Within r²SCAN, Al9CaIr2 (space group P6/mmm) is found to have a cell length a of 8.125 Å and a cell length c of 3.929 Å.
Neutral v_{Pt} in GaPtV (space group I4mm) (27-atom cell, μi = μi(pure element)) was studied in LDA (remark: doubtful: it includes the strain energy of another functional's geometry), where its formation energy E_f equals 2.47 eV.